Computed values

Task: estimate the rev-vdW-DF2 result for the reaction cyclo[CH(O)CH2CH2CHCHCH2CH2CH]* + O* → cyclo[CCH2CH2CH(O)CHCH2CH2CH]* + OH* on Ru(0001) (remark: this method missed its lab check).
Answer: activation barrier from the separately adsorbed reactants 1.21 eV

Q: What does transition-state theory on HSE06-D3(BJ)//r²SCAN+rVV10 give for the reaction MoCl5 → MoCl4* + Cl* at a full inhibitor layer of butanoic acid (bound by nPrCOOH + OH* → C4H7O2* + H2O; 4.5 per nm²) on amorphous Al2O3 with 7.2 OH/nm² (surface cell area 1.11 nm², p = 10 Pa) (remark: not checked against measurements; from a constrained structure, not a true saddle; one patch of a glass that a learned potential made; the final products' energy is unknown; the slab has a lower form; with estimated vibrations)?
A: The log10 of the net rate per site in s⁻¹, ignoring competing reactions (250 °C) is -28.8, the log10 of the net rate per site in s⁻¹, ignoring competing reactions (400 °C) is -22.9 and the log10 of the net rate per site in s⁻¹, ignoring competing reactions (550 °C) is -19.2.

Task: estimate the transition-state theory on r²SCAN+rVV10 (no better than guessing on published processes) result for the initial uptake of (benzene)(1,3-cyclohexadiene)ruthenium after the inhibitor bis(dimethylamino)dimethylsilane (100 Pa; a layer with a one-molecule gap in each cell wherever it stays) on bare Ru(0001) surface relative to amorphous SiO2 with 4.1 OH nm⁻² (precursor gas at 10 Pa) (remark: this method missed its lab check on sticking probabilities; first steps on ideal surfaces, not a film's selectivity; one patch of a glass that a learned potential made; the slab has a lower form; this approach missed its lab check on selectivity; uptake on Ru(0001) may be too high; uptake on SiO2 is rough).
Answer: log10 of the uptake rate on Ru(0001) over that on SiO2 (150 °C) 19.3 and log10 of the uptake rate on Ru(0001) over that on SiO2 (250 °C) 17.3

Q: What does CCSD(T)//ωB97X-D3(BJ) give for the GeCl2 + Cl⁻ channel of DEA to gaseous GeCl3 (remark: not checked against measurements)?
A: The thermochemical threshold energy at 0 K is -1.64 eV.